DFT results

| compound | symmetry | case | functional | remark | result |
|---|---|---|---|---|---|
| CuAgGa₄As₂Te₄ | C222, orthorhombic | pressure: 8 GPa | HSE | - | lattice parameter a 5.700 Å; unit-cell parameter b 17.77 Å; c-axis lattice parameter 5.704 Å; crystal density 6.383 g/cc; average nearest-neighbor distance 2.457 Å; shortest bond length from Ga to its first coordination sphere 2.404 Å |
| SrLiTeF | P4/nmm, tetragonal | - | PET-MAD-S 1.6+D3(BJ) (machine-learned potential) | - | mean atomic volume 21.6 Å^3/atom |
| Y₂RuPt₃Si₄ | P4̄m2, tetragonal | - | SevenNet-l3i5 (machine-learned potential) | - | bulk elastic modulus 159 GPa |
| Cd4ZnS5 | I-4m2 | - | BEEF-vdW | doubtful | k at 589 nm 0.262 |
| Cd₅Be₃S₇Te | Cm, monoclinic | - | GLLB-SC | - | me* 0.23 m0 |
| BiNi₂F₉ | P321, trigonal | - | GGA-PBEsol | - | density of states N(E) averaged over approximately EF ± 0.4 eV 0.274 states/eV per atom; DOS spin polarization near EF 35.36 %; largest local spin magnetic moment μ_spin 0.823 Bohr magnetons |
| TiCoIrAl | P4₂22, tetragonal | - | r²SCAN+rVV10 | doubtful: it includes the strain energy of another functional's geometry | E_form -0.82 eV per atom |
| Co₄Al₃Ni | Immm, orthorhombic | - | GGA-PBEsol | - | density of states N(E) averaged over approximately EF ± 0.2 eV 1.003 states/eV per atom; DOS spin polarization near EF -58.09 %; largest local spin magnetic moment μ_spin 1.477 Bohr magnetons |
| Sc₂TiBiO₆ | R3, rhombohedral | - | MACE-MPA-0 (machine-learned potential) | - | bulk elastic modulus 137 GPa |
| YAu₂Zn₅ | Immm, orthorhombic | biaxially strained by -1.5% in the (001) plane | PET-OMAD-S (machine-learned potential) | - | mean atomic volume 17.0 Å^3/atom |
| Ti₅Fe₃ | Cmmm, orthorhombic | - | GGA-PBEsol | - | mean atomic volume 13.2 Å^3/atom |
| YV₂Co₂ | I4/mmm, tetragonal | - | MACE-MPA-0 (machine-learned potential) | doubtful: it relaxed to a cell whose proportions differ from the given one's by over 8%; without LO-TO splitting | ω_max(Γ) 177 1/cm |
| Ga₅P₃As₂ | C2, monoclinic | biaxially strained by -2% in the (010) plane | GGA-PBEsol | - | me* 0.30 m0 |
| ZnB2O4 | I4/m | - | GGA-PBEsol | - | mean atomic volume 9.7 Å^3/atom |
| Hf4TiMo | Amm2 | at 8 GPa | r²SCAN | - | mean atomic volume 19.1 Å^3/atom |
| LaMnSiN | P4/nmm | -1.2% uniaxial strain along [001] | HSE | - | total magnetic moment per atom 0.70 Bohr magnetons per atom |